Calculated properties

- clean TiN(100) surface, MoCl5 adsorbed on a full inhibitor layer of pyrrole (bound by pyrrole → C4H4N* + ½ H2; 3.9 per nm²), less one molecule per cell,, 1.78 nm² cell: rev-vdW-DF2//r2SCAN+rVV10 (remark: not checked against measurements) energy of molecular adsorption, with negative values meaning bound -2.10 eV
- attack of HF2⁻(aq) that breaks the Zr–O bond of Zr(OH)3-OSi(OH)3 (a cluster representing zirconium silicate), 3 further explicit waters, etchant at 1 mol/L, a path on which the metal first binds the new group: r2SCAN-D4/SMD//B3LYP-D4 (remark: this method missed its lab check; the change with temperature is unreliable; the metal has fewer neighbors than in many solids, so may react far more easily than its film; the metal may hold too few waters; ωB97M-V's barriers on metals are below measured ones; forms with a further bridge, which can be much lower, were left out) log10 of the pseudo-first-order Eyring rate constant per bond in s⁻¹ at 80 °C and 1 mol/L etchant 5.6
- InGaZnO4 in P2/m, interstitial O, with its cations ordered, net spin 1 μB at charge -1 and 0 μB at charge -2: DD-r2SCAN (remark: one charge is never the lowest (negative U); other motions may carry the capture; such barriers missed their lab check, and real ones can be far lower) Marcus hole-capture barrier, q = -2 0.23 eV
- a-InGaZnO (In:Ga:Zn = 1:3:6), O atom (bonded to 1 In, 1 Ga and 1 Zn; 3.97 Å from the defect) at interstitial H (charge -1; as a hydroxyl; nearest metals Zn at 2.5 Å, Zn at 2.6 Å, In at 2.7 Å, Ga at 3.0 Å and Zn at 3.0 Å): r²SCAN (remark: such values missed their lab check; a learned potential made the glass; it may ionize in a larger cell; metals trap two of the electrons, and in HSE06 such forms are almost never as stable as charge +1; includes a lasting rearrangement of the glass) nuclear quadrupole coupling constant C_Q of ¹⁷O 5.42 MHz, EFG tensor asymmetry 0.69
- a-Si:H with C_H = 10 at.% (simulation cell: H12Si108), one HF molecule, at one cell's bottleneck, in a ring of 7 Si atoms, centred 1.93 Å from the nearest atom of the undisturbed glass, closest contact H to Si 1.87 Å: r2SCAN on r2SCAN+rVV10 geometries (remark: not checked against measurements; a learned potential made the glass; for the intact gas, which may also react with the glass) E_TS − E_gas for permeation (TS: highest point of the easiest path through the glass, gas: free-gas reference state) 2.69 eV, activation energy for diffusion, from the most stable site to the top of the easiest path through the glass 2.96 eV
- pseudomorphic Ir/ML-WSe2, where ML denotes a single layer of WSe2: r2SCAN+rVV10 (remark: this method missed its lab check on wetting) incremental formation energy per atom of layer 1 vs. unstrained bulk metal (negative values indicate wetting) 3.92 eV, incremental formation energy per atom of layer 2 vs. unstrained bulk metal 0.65 eV, incremental formation energy per atom of layer 3 vs. unstrained bulk metal 0.68 eV, change in surface energy on adding the first monolayer, relative to the bulk metal 6.66 J/m2, average energy per atom to desorb the whole first monolayer as free atoms 3.66 eV
- B1 MgO with 2 substitutional Be on the Mg sublattice per 16-formula-unit supercell, one quasi-random cell, (001) film clamped to the lattice of VN, space group P1, pseudocubic axes a ≤ b, single domain at 0 K and fixed strain: r2SCAN+rVV10 with PBEsol's Born charges and ε∞ (remark: this method missed its lab check; r2SCAN+rVV10 misses the rise in permittivity seen in real (Be,Mg)O films) isotropic average of the static dielectric tensor 9.72, zero-frequency dielectric constant for E ⊥ film plane 10.9, static dielectric constant along a 8.60, zero-frequency dielectric constant for E ∥ b 9.61, static permittivity ε_c 10.9
- cyclo[CH2CH2CH2CH2CH]/HfSi(210) (Si termination, b < c < a): rev-vdW-DF2 net atoms-in-molecules (AIM) charge of the adsorbate -0.67 e, adsorbate-induced work function change, one adsorbate per 1.07 nm² -0.81 eV, top harmonic vibrational frequency of the adsorbed species 3011 cm^-1
- InF3 surface with (01-12) orientation, ligand transfer F* + Sn(acac)2 → acac* + SnF(acac), which hands acac to a top In atom (originally bonded to 6 F), 1.17 nm² cell: r2SCAN+rVV10 (remark: not checked against measurements; crowded by its periodic images) adsorption energy before reaction (negative if bound) -1.84 eV
- PtAl2 in #225, Al vacancy: RPBE + dilute-defect thermodynamics (remark: the same calculation in r2SCAN missed its lab check on diffusion in compounds) effective formation energy at 300 °C in the stoichiometric crystal 1.79 eV, Arrhenius formation energy at 300 °C in Al-rich material (0.2 at.% excess Al) 2.18 eV, Arrhenius formation energy at 300 °C in Pt-rich material (0.2 at.% excess Pt) 1.51 eV
- wurtzite ZnO in P63mc, Bi on Zn's site, charge +3, atom: Zn with 3 O at 1.90 to 1.91 Å, 5.3 Å from the defect: r²SCAN ground-state q_Bader(Zn) 1.23 e, Δq_Bader(Zn) relative to the pristine bulk -0.04 e
- oxygen interstitial close to the amorphous SiO2/amorphous InGaZnO4 interface, 1.7 Å into the amorphous InGaZnO4 from interface 2, bonded to 1 O at charge +2, bonded to 1 Ga + 1 In + 1 Zn at charge -2: HISS (remark: one site in one model; a metastable level in HSE06; the glass itself may hold the carrier; not converged with the cell's size; the same calculation in HSE06 missed its lab check) E_t − E_v (0/-1), a-InGaZnO4 3.39 eV
- gas-phase reaction CrO2(NMe2)2 → CrO2(NMe2) + NMe2: a collision-limit estimate on PBE0-D3(BJ) (remark: not checked against measurements) log10 k_∞ (s⁻¹), upper bound, 200 °C -3.7, log10 k_∞ (s⁻¹), upper bound, 300 °C 0.5, log10 k_∞ (s⁻¹), upper bound, 400 °C 3.4
- a-TiO2 slab with 4.1 surface OH per nm², HfCl4 adsorbed on a full inhibitor layer of bis(dimethylamino)dimethylsilane (bound by SiMe2(NMe2)2 + H* → SiC4H12N* + C2H7N; 2.0 per nm²), less one molecule per cell,, 1.46 nm² cell, gas at 10 Pa: transition-state theory on optB88-vdW//r2SCAN+rVV10 (remark: not checked against measurements; one patch of a glass that a learned potential made; with estimated vibrations) log10 of the equilibrium site occupancy (fraction of sites) by the intact molecule at 250 °C, neglecting reactions 0.0
- KB6 in #221, r2SCAN structure: PBEsol ballistic conductance per unit area across the (001) plane 0.422 ×10¹⁵ S/m², ballistic conductance per unit area across the (110) plane 0.444 ×10¹⁵ S/m², ballistic conductance per unit area across the (111) plane 0.433 ×10¹⁵ S/m²
- w-Al0.75Sc0.25N with 6.25% O on the anion sublattice and 2.08% compensating vacancies on the cation sublattice, stress-free, one quasi-random Al35Sc12N45O3 cell, single domain: LDA (remark: not checked against measurements) piezoelectric stress coefficient e33 2.25 C m⁻², piezoelectric stress coefficient e31 -0.72 C m⁻², piezoelectric stress coefficient e15 -0.29 C m⁻², substrate-clamped piezoelectric coefficient (e31,f) -1.93 C m⁻²
- gas-phase dissociative ionization e⁻ + AlMe2(NSi2H6) → AlMe(NSi2H6) + CH3⁺ + 2 e⁻: B2GP-PLYP-D3(BJ)//ωB97X-D3(BJ) (remark: not checked against measurements) thermodynamic threshold energy at 0 K 13.27 eV
- aqueous [Si(C2H4NO2)2(OH)4]²⁻, octahedral, singlet, ligand bound by 2 amine N; ligand, in any protonation state: glycinate: ωB97M-V/SMD//B3LYP-D4 with no outer waters lowest Wiberg bond order from Si to the ligand's amine N 0.37, highest Wiberg bond order from Si to the ligand's amine N 0.40, minimum silicon–hydroxide Wiberg bond index 0.58, maximum Si–OH Wiberg bond index 0.60
- clean (110) surface of molybdenum, one impact of a neutral 25 eV Ar atom, incident along the normal, on a line that passes 0.87 Å from Mo at the top and 0.84 Å from Mo 2.1 Å below the top, slab at 0 K, depths below the host's highest atom, negative above it: r2SCAN molecular dynamics (remark: one trajectory, not a mean) net potential-energy increase ΔE_p after 35.2 fs 9.06 eV, net potential-energy increase ΔE_p after 46.3 fs 9.78 eV, net potential-energy increase ΔE_p after 68.4 fs 7.19 eV, net potential-energy increase ΔE_p after 78.3 fs 8.56 eV, net potential-energy increase ΔE_p after 88 fs 9.97 eV, net potential-energy increase ΔE_p after 107.4 fs 10.33 eV
- clean Mo(110) vs. AlN(0001) with 75% of the top-layer Al atoms capped by NH2 and the other 25% by NH3, initial uptake of MoO2Br2 with no inhibitor, precursor at 10 Pa: transition-state theory on rev-vdW-DF2//r2SCAN+rVV10 (no better than guessing on published processes) (remark: this method missed its lab check on sticking probabilities; first steps on ideal surfaces, not a film's selectivity; this approach missed its lab check on selectivity; uptake on Mo(110) may be too high) log10(R_Mo(110)/R_AlN) for uptake at 250 °C 4.9, log10(R_Mo(110)/R_AlN) for uptake at 400 °C 4.9, log10(R_Mo(110)/R_AlN) for uptake at 550 °C 4.9
- a-InGaZnO (In:Ga:Zn = 5:1:6), O atom (neighbours Zn at 1.91 Å (which has 4 O), Zn at 1.91 Å (4 O), In at 2.04 Å (5 O)), defect-free, quenched sample 3, 1 eV broadening, energy scale calibrated to ZnO's measured peak: r2SCAN with a full core hole (remark: such values missed their lab check; a learned potential made the glass) onset energy of the oxygen K-edge NEXAFS spectrum at the 0.25 Mb level 531.57 eV, centre of gravity of the oxygen K-edge X-ray absorption spectrum over 528–548 eV 538.46 eV, X-ray absorption peak energy E_p (O K edge, 1st of 2 peaks) 533.9 eV, hν at the 2nd of 2 O K-edge absorption maxima 544.5 eV
- 4H-SiC in P63mc, Cu on Si's site, on the hexagonal site of Si, net spin 2 μB at charge -1 and 1 μB at charge -2: HSE06 mass-weighted displacement ΔQ between charge states -1 and -2 0.76 amu^½ Å, largest single-atom relaxation between charge states -1 and -2 0.06 Å
- the gas-phase reaction Ga(NEt2)3 + H2S → Ga(NEt2)2(SH) + HNEt2: r2SCAN-D4//PBE0-D3(BJ) (remark: not checked against measurements; the reactants first form a complex; the barrier from the reactants' complex may be much higher) single-step enthalpy barrier at 298 K from separated reactants -16.8 kJ/mol
- tetragonal-phase (P4mm) BaTiO3(001) with SrO-terminated SrRuO3(001) top and bottom contacts shorted together, 17 cation planes thick, ending in TiO2, at -3% biaxial strain, cubic perovskite SrRuO3 strained to fit the film, abrupt single-domain model: PBEsol with a finer k-mesh on r2SCAN+rVV10 geometries (remark: the same calculation in r2SCAN+rVV10 missed its lab check; sensitive to spin; carriers spilled into the film in r2SCAN+rVV10, so barriers and fields reflect a pinned band edge, not the interface; includes any change in the interface's bonding) Δφ_Bn on switching P from pointing toward the electrode to pointing away from it 1.23 eV
- self-localized holes in the peroxide configuration (q = +2) in an amorphous Ga-Zn-O network with 1 Ga to every 1 Zn, on atoms within a few Å of an O site at the top of the valence band, originally bonded to Ga at 1.81 Å, Zn at 1.88 Å, Zn at 1.96 Å, Fermi level at the conduction band minimum, against the perfect film: HSE06 (relaxed in HSE06) (remark: a learned potential made the glass; not checked against measurements, and a related check on crystals missed; one site in one model; includes a lasting rearrangement of the glass) formation energy of the defect in the +2 charge state 4.62 eV
- B in place of Hf at the 180° domain wall on (010) in polar orthorhombic (Pca21) Hf0.5Zr0.5O2, with the tetragonal pattern reversed and the polar layers in register, which is locally Pbca, cations ordered in planes that alternate along c, charge -1, defect at (0, 0, 0) of the non-polar parent's cell, one defect per 53 Å² of wall: HSE06 on r2SCAN+rVV10 geometries (remark: not checked against measurements; uncorrected for its images' field, which can attract the wall) defect binding energy at the domain wall, where positive values favor binding 0.360 eV, energy difference between the two domains (absolute value) 0.001 eV
- gas-phase reaction B(OMe)3 + NH3 → B(NH2)(OMe)2 + MeOH: transition-state theory on r2SCAN-D4//PBE0-D3(BJ) (remark: not checked against measurements; the barrier from the reactants' complex may be much higher) log10 of the pseudo-first-order rate constant in s⁻¹ at 100 Pa of co-reactant and 200 °C -8.3, log10 of the pseudo-first-order rate constant in s⁻¹ at 100 Pa of co-reactant and 300 °C -6.4, log10 of the pseudo-first-order rate constant in s⁻¹ at 100 Pa of co-reactant and 400 °C -5.0
- porous organosilicate glass (SiCOH) with two methyl groups to three Si (modelled as Si27C18O45H54), one NH3 molecule, at one cell's bottleneck, centred 2.69 Å from the nearest atom of the undisturbed glass, closest contact H to O 2.36 Å: r2SCAN+rVV10 (remark: the glass is a bond-switching model; the top is approximate, as no saddle converged) jump length across the barrier 0.8 Å, largest shift in position of a glass atom from before to after the hop 0.1 Å, migration energy E_m for that individual jump from its shallower side, computed with coarser settings 0.00 eV, energy barrier for that single jump from its lower-energy side at coarser settings 0.00 eV
- CH3C(N)NCH2O(a) → CH3C(N)NCHO(a) + H(a) on the Cu(111) facet: RPBE//rev-vdW-DF2 (remark: not checked against measurements) ΔE_r (each adsorbed species calculated separately) -0.52 eV
- interstitial O in amorphous In-Zn oxide (In:Zn = 1:5), at a site where it rests at charge 0 as a peroxide ion, with O bonded to In at 2.16 Å, In at 2.21 Å, and O bonded to Zn at 1.97 Å, Zn at 2.00 Å, Fermi level at the conduction band minimum, against ½O2: HSE06 (relaxed in HSE06) (remark: a learned potential made the glass; not checked against measurements, and a related check on crystals missed; one site in one model) formation energy of the defect in the 0 charge state 0.66 eV, formation energy of the defect in the -2 charge state -0.93 eV
- the gas-phase dissociative ionization e⁻ + MoCp(OH) → MoCp⁺ + OH + 2 e⁻: r2SCAN-D4//ωB97X-D3(BJ) (remark: not checked against measurements) thermodynamic threshold energy at 0 K 11.16 eV
- gas-phase dissociation GaMe2(acac)⁻ → GaMe2 + acac⁻, acac: acetylacetonato: ωB97M-V//ωB97X-D3(BJ) (remark: not checked against measurements) energy change on dissociation at 0 K 2.29 eV